First-principles data

the gas-phase dissociative electron attachment e⁻ + AlF3(thf) → AlF2(thf) + F⁻, thf: tetrahydrofuran by r²SCAN-D4//ωB97X-D3(BJ) (remark: not checked against measurements) -> 0 K thermochemical threshold energy 3.75 eV
SiGe (space group F-43m) doped with 2.2×10²⁰ cm⁻³ N occupying 0.926% of the Si sublattice, ordered alloy, periodically repeated neutral dopants, lattice constants fixed at the undoped r2SCAN values, no SOC by DFT-r2SCAN (remark: not checked against measurements) -> L-valley energy relative to the conduction band minimum in the undoped host 0.421 eV, change from undoped to doped in the band-edge-referenced energy of the L conduction valley -0.020 eV
cubic diamond (C), W in an interstitial position (W_i), charge-neutral by r²SCAN + T-matrix and Boltzmann transport (remark: this method missed its lab check; rough, as it's largely extrapolated to long waves) -> phonon heat conductivity for 1 × 10²¹ defects per cubic centimeter at 300 K 71.5 W/(m·K)
polar orthorhombic (space group No. 29) ZrO2 co-substituted with La (6.25% of cation sites) and Ge (3.12% of cation sites) plus compensating O-site vacancies (1.56% of O sites), fully relaxed, one Zr29La2GeO63 SQS, lowest unconstrained polarization switching pathway found for 32 f.u. by DFT-PBEsol (remark: not checked against measurements; its saddle is one of uniform reversal) -> polarization reversal barrier 18.6 meV per formula unit
polar orthorhombic (Pca21) HfO2 with Si on 6.25% of the cation sites, with the dopants filling adjacent cation planes in turn, normal to the polar phase's c axis, stress-free, Hf30Si2O64 cell, single domain, axis 1 the long one and 3 along the polarization as counted from fluorite by r²SCAN+rVV10 (remark: not checked against measurements; uncertain, as one strain is very soft) -> piezoelectric strain constant d33 -1.9 pm/V, piezoelectric strain constant d31 -5.0 pm/V, piezoelectric strain constant d32 -0.9 pm/V, piezoelectric strain constant d15 -5.7 pm/V, piezoelectric strain constant d24 6.3 pm/V
gas-phase reaction Sc(MeCp)3 → ScH(MeCp)2 + cyclo[C(CH2)CHCHCHCH] by r²SCAN-D4//PBE0-D3(BJ) (remark: not checked against measurements) -> ΔrH(298 K) 229.4 kJ mol⁻¹
heavily tantalum-doped β-Ga2O3 (C2/m) with dopants occupying 8.33% of the gallium sites (3.2×10²¹ atoms/cm³), ordered neutral dopants, site CN = 6 (O neighbors), undoped-host lattice (r2SCAN), w/o SOC by HSE06 on r²SCAN geometries (remark: this method missed its lab check; dopant states pin the Fermi level, so the carrier count is an estimate) -> a-axis optical effective mass of the pure host with the Fermi level rigidly shifted to give the same electron density 0.517 m_0, rigid-band optical effective mass of the undoped host along the b axis at the same electron density 0.490 m_0, conductivity effective mass normal to a and b for the undoped host with rigid bands filled to the same electron concentration 0.490 m_0
baddeleyite-type HfO2, complex of H in an interstitial position and H in an interstitial position (H_i–H_i), q = +1, S = 1/2, approximately C1 symmetry by DD-PBE0 on HSE06 geometries (remark: this charge is never the stable one) -> net spin magnetization summed over all H sites 0.01 electrons, net spin magnetization summed over all Hf sites 0.64 electrons, net spin magnetization summed over all O sites 0.35 electrons
gaseous BiEt by PBE0-D3(BJ) -> molecular dipole 0.53 D, E_HOMO -5.70 eV, theoretical ΔE_HOMO-LUMO 3.32 eV, ZPVE 168.3 kJ mol⁻¹, standard molar entropy at 298 K 315 J/(mol K), strongest infrared absorption peak, harmonic wavenumber 3028 cm-1
hydrogen interstitial (H_i) in a-In-Ga-Zn-O with In:Ga:Zn = 2:2:1, q = +1, O–H configuration, O bonds to Ga/In/Zn of 1.86/2.31/2.39 Å, second-shortest H–O distance 2.05 Å by DFT-r2SCAN (remark: a learned potential made the glass; this method's wavenumbers just missed their lab check) -> harmonic wavenumber of the O–H stretching mode 3610 cm-1, O–H bond length 0.973 angstrom, Bader atomic charge of H 0.60 e
NH3-facilitated water attack on cluster-modeled GeO2 (Ge(OH)3-OGe(OH)3) with Ge-O bond rupture in an aqueous medium, microsolvated by 3 extra waters, 1 mol/L etchant, associative route by PBE0-D3(BJ)/SMD//B3LYP-D4 (remark: this method missed its lab check) -> reactant-complex free energy at 25 °C, referenced to the free reactants -1.5 kJ mol⁻¹, Gibbs energy of activation for TS1 measured from the separated reactants (Ge-O formation and H transfer, 25 °C) 18.5 kJ mol⁻¹, ΔGIM relative to the sum of the isolated reactants (adduct intermediate, T = 25 °C) 2.4 kJ mol⁻¹, Gibbs energy of the Ge–O cleavage transition state (TS2) at 25 °C measured from the reactants at infinite separation 29.5 kJ mol⁻¹, G(product complex) − G(separated reactants) at 25 °C 7.2 kJ mol⁻¹
HfMo2 (Fd-3m) by RPBE (remark: not checked against measurements) -> ρ₀λ product (constant mean free path approximation) 12.2 ×10⁻¹⁶ Ω m²